First-principles data

At the RPBE level, H at the Σ3 (110) twist grain boundary in bcc Mo (1.19 solute atoms per nm²) (remark: the same calculation in r2SCAN missed its lab check) shows an impurity segregation energy at its preferred segregation site, relative to its preferred site in bulk molybdenum (negative if bound) of -0.52 eV.